Simulation summary

We ran r2SCAN on Mn1 O6 Ta2 in C2/m, monoclinic and found that its average of the 4 shortest interatomic distances from the Ta site is 1.906 Å.
When Ta2O5 in Fdd2 (on the lattice of V2O5) is calculated with PBEsol, the average of the 4 shortest interatomic distances from the Ta site is 1.949 Å.